Crystal	Space group	Case	Functional	Remark	Result
gas-phase dissociation GaH3(PH3)⁻ (rearranged) → GaH2(PH3)⁻ + H	-	-	ωB97M-V//ωB97X-D3(BJ)	not checked against measurements	0 K dissociation energy 2.50 eV
inward diffusion of P at the Ni-terminated δ-Ni2Si(100) surface	-	axes b < a < c, 1.9 P atoms/nm², from its most stable site on the surface to that up to 2.15 Å deep	BEEF-vdW + harmonic transition-state theory on rescaled rev-vdW-DF2 geometries and vibrations	not checked against measurements; the saddle leads to a state with a displaced host atom	decimal logarithm of the rate constant k in reciprocal seconds at 200 °C -3.9; decimal logarithm of the rate constant k in reciprocal seconds at 300 °C -1.0; decimal logarithm of the rate constant k in reciprocal seconds at 400 °C 1.0
amorphous hydrogenated silicon with 10 at.% hydrogen content (simulated as H12Si108)	-	reaction Si-H + HF → Si-F + H2 of one molecule with one Si-H bond, at one 1.49 Å bond picked as typical, with the attacked Si bonded to 2 H and 2 Si, and the leaving H to 1 Si	PBE0-D3(BJ) on r2SCAN+rVV10 geometries	barely checked against measurements; a learned potential made the glass; some cells of the glass have a lower form; probably about 0.2 eV too low, to judge by coupled cluster on molecules	saddle-point energy (isolated molecule + pristine glass taken as zero) 1.41 eV
unsupported (001) nanosheet comprising 4 cationic layers of t-HfO2 (P42/nmc)	-	H2O adsorbed on both surfaces at 2 per 25 Å² each, indexed to lattice parameters 3.6, 3.6 and 5.2 Å	PBEsol on r2SCAN+rVV10 geometries	not checked against measurements; the film left that phase as it relaxed, and what it became depends on the search	slab energy in excess of the bulk crystal and free H2O at 0 K, divided by the total area of both surfaces -0.358 J/m^2; total energy referenced to the bulk monoclinic (P21/c) crystal and isolated H2O molecules at T = 0 K -7.0 meV per cation
a free-standing (110) film of 9 cation layers cut from rock salt (Fm-3m) AlN	-	bare	r2SCAN+rVV10	the same calculation in HSE06 missed its lab check; the k-mesh can miss a band edge	IE from the bulk valence band edge (two-face mean) 5.50 eV
transition state of the gas-phase oxygen transfer Ru(C2H5)Cp(CO) + N2O → RuO(C2H5)Cp(CO) + N2	-	on the singlet potential energy surface	ωB97X-D3(BJ)	-	N···O separation in the bond undergoing cleavage 1.49 Å; MBO(N–O) for the breaking bond 0.75; forming Ru–O bond length 1.95 Å; Mayer bond order between the bond-forming Ru and O atoms 0.71
low-density a-InGaZnO4 model with ρ = 5.53 g·cm⁻³	-	Ga atom (neighbours O at 1.78, 1.86 and 1.89 Å; nearest metal In at 2.89 Å; 1.71 Å from the defect) with the most spin in its sphere at an O vacancy (charge +1; the missing O was bonded to 1 In and 2 Ga; nearest metals Ga at 1.7 Å, In at 1.8 Å, Ga at 2.5 Å, Zn at 3.4 Å and In at 3.4 Å)	HSE06 on r2SCAN geometries	a learned potential made the glass; this form is never the stable one in HSE06	s-like net spin within the atom's PAW radius 0.063 electrons; p-electron spin moment of the atom within its PAW sphere 0.089 electrons; net spin of d character in the atom's projector augmented-wave sphere 0.015 electrons
gas-phase dissociative ionization e⁻ + Rh(C5Me5)(CO)2 → Rh(CO)2 + C5Me5⁺ + 2 e⁻	-	-	PBE0-D3(BJ)//ωB97X-D3(BJ)	not checked against measurements	0 K thermochemical threshold energy 10.29 eV
gas-phase dissociative ionization e⁻ + SnMe3(CH2SiMe3) → SnMe2(CH2SiMe3)⁺ + CH3 + 2 e⁻	-	-	r2SCAN-D4//ωB97X-D3(BJ)	not checked against measurements	0 K thermochemical threshold energy 8.71 eV
amorphous In-Ga-Zn oxide (In:Ga:Zn = 1:2:1)	-	O vacancy holding one H (charge 0; as H on metal; the missing O was bonded to 2 In, 1 Ga and 1 Zn; nearest metals In at 1.7 Å, Zn at 1.9 Å, Ga at 2.5 Å, In at 2.7 Å and Zn at 3.9 Å)	HSE06	not checked against measurements; a learned potential made the glass	energy with respect to the mean of the two adjacent charge states (positive means this state is never stable) 1.01 eV
an isolated pair of neutral As and Re atoms	-	lowest electronic state found, spin-unrestricted	scalar-relativistic r2SCAN	-	number of unpaired electrons (nα − nβ) at r = 0.35 Å 0.00; number of unpaired electrons (nα − nβ) at r = 0.4 Å 2; number of unpaired electrons (nα − nβ) at r = 0.45 Å 2; number of unpaired electrons (nα − nβ) at r = 0.5 Å 0.00; number of unpaired electrons (nα − nβ) at r = 0.6 Å 0.00; number of unpaired electrons (nα − nβ) at r = 0.7 Å 0.00
diamond (carbon)	-	Va_C–Si_C center, most stable geometry for each charge state	r2SCAN	-	relaxation volume for q = -2, EF at the VBM 3.1 Å3; relaxation volume of the defect with charge -2, electron chemical potential at the CBM 1.5 Å3; formation energy shift per percent of tensile biaxial (001) strain, q = -2, at EF = EV -157 meV/%; lowest slope of formation energy vs. tensile strain among defect orientations, uniaxial stress along [110], charge -2, Fermi level at the valence band maximum -246 meV/%; max ∂E_form/∂ε for [110] uniaxial stress, tension positive, maximum taken over orientations, charge state q = -2, εF = VBM 90 meV/%
Al2O3(0001) (α phase, clean surface)	-	surface Al atom (bonded to 5 O; 1.5 Å below the adsorbate-free surface's top heavy atom) beside reacted SiHMe3 (split into C2H7Si (on Al and O) and CH3 (on Al)), 0.73 nm⁻² coverage	PBEsol ΔSCF on r2SCAN+rVV10 geometries	its lab check passed, but had no case like this; other products may be lower	XPS chemical shift of Al 2p3/2 from the substrate component 0.28 eV
(100)-oriented orthorhombic Hf0.5Zr0.5O2 on amorphous SiO2	-	Hf atom (bonded to 6 O at 1.95 to 2.39 Å and 1 H at 1.97 Å; bonded to the added H; 1.4 Å into the orthorhombic Hf0.5Zr0.5O2 from the interface) at interstitial H (charge -1; 1.1 Å into the orthorhombic Hf0.5Zr0.5O2 from the interface) in a stack	r2SCAN ΔSCF on HSE06 geometries	atoms' shifts narrowly missed their lab check; one small model of the interface; the alloy is an ordered stand-in; the frozen core made Hf's shifts 21% too large in test molecules	core-level Hf 4f binding-energy shift (relative to the mean line inside the orthorhombic Hf0.5Zr0.5O2 without the defect) -0.46 eV
clean C54-TiSi2(001) slab	-	surface Ti atom (bonded to 8 Si, and to As of the adsorbate; level with the adsorbate-free surface's top heavy atom) beside intact adsorbed AsH3, 0.64 nm⁻² coverage	r2SCAN ΔSCF on r2SCAN+rVV10 geometries	its lab check passed, but had no case like this; the thin slab distorts; the surface is metastable, as it has a lower form; at best metastable, as a reacted form is lower	XPS chemical shift of Ti 2p3/2 from the substrate component 0.38 eV; initial-state contribution to the substrate-referenced titanium 2p3/2 binding-energy shift 0.68 eV; final-state contribution to the Ti 2p3/2 core-level shift relative to the substrate peak -0.30 eV
bare Mo(110)	-	reaction HfCl4 → HfCl3* + Cl* at a full inhibitor layer of 3-hexyne (bound by hexyne → C6H9* + ½ H2; 3.3 per nm²), less one molecule per cell,, 1.54 nm² cell, gas at 10 Pa	transition-state theory on rev-vdW-DF2//r2SCAN+rVV10	not checked against measurements; from a constrained structure, not a true saddle; the rate leaves out the wait in a deeper state, so may be far too fast; the top may be a constrained point on the way into the layer; with estimated vibrations	log10(r_net / s⁻¹) per site at 150 °C, competing reactions neglected 0.2; log10(r_net / s⁻¹) per site at 250 °C, competing reactions neglected 0.2; log10(r_net / s⁻¹) per site at 350 °C, competing reactions neglected 0.0
an isolated pair of neutral O and Na atoms	-	lowest electronic state found, relative to the separate atoms	scalar-relativistic ωB97M-V	not checked against measurements	interatomic potential energy U(r) at r = 0.7 Å 76.10 eV; interatomic potential energy U(r) at r = 0.8 Å 46.94 eV; interatomic potential energy U(r) at r = 0.9 Å 30.72 eV; interatomic potential energy U(r) at r = 1 Å 21.00 eV; interatomic potential energy U(r) at r = 1.1 Å 14.18 eV; interatomic potential energy U(r) at r = 1.2 Å 8.360 eV
Ga2O3 in the amorphous state	-	Ga atom (with a share of the trapped electrons; neighbours O at 1.89, 1.94 and 1.95 Å; nearest metal Ga at 2.49 Å; 1.63 Å from the defect) at an O vacancy holding one H (charge -1; as H on metal; the missing O was bonded to 3 Ga; nearest metals Ga at 1.6 Å, Ga at 1.6 Å, Ga at 2.1 Å, Ga at 3.3 Å and Ga at 3.4 Å)	r2SCAN	such values missed their lab check; a learned potential made the glass; metals trap two of the electrons, and in HSE06 such forms are almost never as stable as charge +1	C_Q(⁷¹Ga) -29.0 MHz; EFG asymmetry parameter η 0.17
4H-SiC	P63mc	interstitial F, in its lowest form at each charge	DD-r2SCAN	not checked against measurements	relaxation volume for q = -1, EF at the VBM 8.9 Å3; relaxation volume of the defect with charge -1, electron chemical potential at the CBM 8.4 Å3; formation energy shift per percent of tensile biaxial (001) strain, q = -1, at EF = EV -198 meV/%; formation energy change per unit tensile strain under [100] uniaxial stress, q = -1, EF at the valence band maximum -79 meV/%
clean NiAl(110) surface	-	Ta atom (bonded to 5 Cl, and to Ni of the surface) of intact adsorbed TaCl5, 1.08 nm⁻² coverage	r2SCAN ΔSCF on r2SCAN+rVV10 geometries	not checked against measurements; less sure for a transition metal in a compound	EB(Ta 4f7/2) + Φ(adsorbate-free surface) − EB(Ta 4f7/2 of Ta bonded to 5 Cl in gas-phase TaCl5) -4.39 eV; initial-state contribution to ΔCEBE(Ta 4f7/2) w.r.t. Ta bonded to 5 Cl in an isolated TaCl5 molecule, with the work function φ of the adsorbate-free slab added -0.84 eV; core-hole relaxation component of the tantalum 4f7/2 binding energy shift relative to Ta bonded to 5 Cl in an isolated TaCl5 molecule, vacuum-aligned by adding the work function of the adsorbate-free slab -3.55 eV
amorphous SiO2 with 4.1 OH/nm², functionalized by O-H* + WF6 → O-WF5* + HF	-	reaction WF5* + H2 → WHF4* + HF, 1.45 nm² supercell	rev-vdW-DF2//r2SCAN+rVV10	not checked against measurements; one patch of a glass that a learned potential made; the reference surface relaxed to a lower form; the slab has a lower form	activation barrier relative to the adsorbed state 1.67 eV; TS energy relative to separated reactants 1.62 eV; E(adsorbed products) − E(separated reactants) 1.28 eV; net reaction energy with reactants and products at infinite separation 1.49 eV; energy of the separated products relative to the separated reactants, with surface annealing 1.41 eV; product desorption energy 0.21 eV
CoIn3	P42/mnm, #136	r2SCAN-relaxed structure	LAK + Boltzmann transport with a constant mean free path	not checked against measurements	three-axis-averaged transverse orbital Δρ/ρ(0) at Bℓ = 100 T nm (ℓ the mean free path) 2.6 %; three-axis-averaged transverse orbital Δρ/ρ(0) at Bℓ = 1000 T nm (ℓ the mean free path) 80 %; longitudinal orbital MR ratio [ρ(B) − ρ(0)]/ρ(0) at Bℓ = 100 T nm, three-axis mean 1.9 %; longitudinal orbital MR ratio [ρ(B) − ρ(0)]/ρ(0) at Bℓ = 1000 T nm, three-axis mean 43 %
gas-phase oxidative addition Ru(acac)2(CO) + SiH4 → RuH(SiH3)(acac)2(CO)	-	acac: acetylacetonate	ωB97X-D3(BJ)	a species has a lower, rearranged form	S(products) − S(reactants) at 298 K and 1 bar -146.0 J/(mol K); ZPE contribution to the enthalpy of reaction 10.0 kJ mol⁻¹
a-In–Ga–Zn–O with cation ratio In:Ga:Zn = 1:1:4	-	Zn atom (bonded to 4 O at 1.93 to 2.00 Å), quenched sample no. 3, free of defects	r2SCAN	such values missed their lab check; a learned potential made the glass	⁶⁷Zn quadrupolar coupling constant C_Q 9.3 MHz; EFG asymmetry parameter η 0.87
the aqueous equilibrium [MoOF(OH)2(H2O)2] + HF ⇌ [MoOF2(OH)(H2O)2] + H2O	-	-	PBE0-D3(BJ)/SMD//B3LYP-D4 with 12 explicit outer waters	not checked against measurements, and ωB97M-V/SMD's mean absolute error on binding constants is 1.8 log units	base-10 logarithm of the equilibrium constant at 25 °C 2.4
fluorinated monoclinic ZrO2(-111), with 18.0 F per nm²	-	reaction Zr* + 4 F* + 2 C2H6(g) → Zr vacancy + ZrF2(C2H5)2(g) + 2 HF(g) at a top Zr atom (originally bonded to already come out onto the surface, 6.4 Å from its site, and has 6 F), in a rebuilt form of the surface, 1.33 nm² cell	rev-vdW-DF2//r2SCAN+rVV10	r2SCAN+rVV10 missed its lab check on which materials etch; the surface has many rebuilt forms, and lower ones may exist; the surface is metastable, as it has a lower form	ΔE_rxn per atom removed (overall reaction) 6.91 eV
strontium–indium neutral-atom pair in isolation	-	lowest-lying state found, unrestricted orbitals	scalar-relativistic r2SCAN	-	number of unpaired electrons (nα − nβ) at r = 2.2 Å 3; number of unpaired electrons (nα − nβ) at r = 2.4 Å 3; number of unpaired electrons (nα − nβ) at r = 2.6 Å 3; number of unpaired electrons (nα − nβ) at r = 2.8 Å 3
zirconium nitride (ZrN)	Fm-3m, #225	freestanding 1.83 nm thick membrane with (100) surface orientation, made, thickness 8 ML, temperature 300 K, current direction [001]	r2SCAN	not checked against measurements	ballistic conductance per unit width 22.3 G₀/nm; area-normalized ballistic conductance 0.941 ×10¹⁵ S/m²; (G_bal/A)/(G_bal/A)_bulk 0.896; σ/σ_bulk in the constant relaxation time approximation with τ = τ_bulk 0.818
the first transition state in the aqueous cleavage of the Zr-O bond of ZrF3-OZr(OH)3 (a cluster model of ZrO2) by H2O2 (keeping its O-O bond)	-	3 further explicit waters, etchant at 1 mol/L, a path on which the metal first binds the new group; at this point: Zr-O forms	B3LYP-D4/C-PCM	-	length of the Zr–O bond to the leaving group 2.192 Å; abs(ν_imag) 67 1/cm; forming Zr–O bond distance 3.330 Å; angle between the incoming and leaving groups at the reaction center 91 deg
aqueous-phase Si–N bond breaking by H3PO4 in silicon nitride modeled by the Si(NHSiH3)2(NH2)-NHSiH3 cluster	-	3 additional explicit H₂O, etchant at 1 mol L⁻¹, associative reaction path	ωB97M-V/SMD//B3LYP-D4	this method missed its lab check	Gibbs free energy of the product complex relative to the separated reactants at 25 °C -55.1 kJ mol⁻¹
one H2 molecule on free-standing monolayer h-BN with a single B vacancy	-	dissociated and chemisorbed	HSE06-D3(BJ) on r2SCAN+rVV10 geometries	one such state, which may not be the lowest	net magnetic moment 1 Bohr magnetons; computed Γ-point band gap (71-atom sheet supercell) 2.30 eV
•Si≡O3 defect near the interface of SiO2 on Si-strained Si0.75Ge0.25(110)	-	4.3 Å into the amorphous SiO2 from interface 2, total charge 0, reaction: Si• + H2O → Si-OH + H	HSE06 + transition-state theory with a kT/h prefactor	one path at one site in one model; an end point may not be fully relaxed; not checked against measurements	decadic logarithm of the forward rate constant in 1/s, corrected for zero-point energy, at 125 °C 9.9; decadic logarithm of the forward rate constant in 1/s, corrected for zero-point energy, at 400 °C 11.4; log10(k_rev/s⁻¹) with zero-point energy correction at 125 °C -0.9; log10(k_rev/s⁻¹) with zero-point energy correction at 400 °C 5.0